Computed values

With r2SCAN on HSE06 geometries, we obtain for substitutional Hf on the Si site paired with a Cu interstitial in alpha-quartz O₂Si (charge 0, spin 1/2, about C1 symmetry, nucleus: O with 1 Si at 1.59 Å and 1 Hf at 1.98 Å, 2.64 Å from the atom with the most spin) (remark: this charge is never the stable one) a ¹⁷O quadrupole coupling constant of -2.56 MHz and a Voronoi spin population of the atom of 0.101 electrons.